Calculated properties

Within rev-vdW-DF2, the reaction CCCHCHCHCC* + O* → CCCHCCHCC* + OH* on the Ru(101̄5) surface (remark: this method missed its lab check) is found to have an activation barrier from reactants adsorbed at infinite separation of 1.46 eV.
Within r2SCAN+rVV10//rev-vdW-DF2, the reaction CH3CCH* + O* → CH2CCH* + OH* on W(110) (remark: the same calculation in rev-vdW-DF2 missed its lab check) is found to have an activation barrier from reactants adsorbed at infinite separation of 1.85 eV.
Within optB88-vdW//rev-vdW-DF2, Ti(NH₂)Br* + H* → Ti(NH₂)* + HBr* on TiN(100) (N/Ti termination) (remark: the same calculation in rev-vdW-DF2 missed its lab check; freeing the products takes more than this barrier; a lower minimum lies just before the saddle; a reactant or product has no intact minimum) is found to have an activation barrier from reactants adsorbed at infinite separation of 2.88 eV.
Within r2SCAN+rVV10//rev-vdW-DF2, the reaction Me-amd* + O* → CH3NC(CH3)NCH2* + OH* on Ni(111) (Me-amd: N,N'-dimethylacetamidinate) (remark: the same calculation in rev-vdW-DF2 missed its lab check) is found to have an activation barrier from reactants adsorbed at infinite separation of 1.20 eV.